Simulation summary

With DFT (PBEsol), we obtain for the (010) surface plane of monoclinic In5Se (space group Cm, monoclinic) (t_film = 3.8 Å) a mean distance to the nearest neighbour of 2.852 Å, a distance between the film's outermost nuclei of 3.160 Å and a shortest distance between two atoms of 2.809 Å.